First-principles data

Crystal, Method, "Forward barrier Ea,fwd, referenced to the adsorbed reactant [eV]"
CH₃NCH* → CH₃NC* + H* on Ru(0001), RPBE//rev-vdW-DF2, 0.69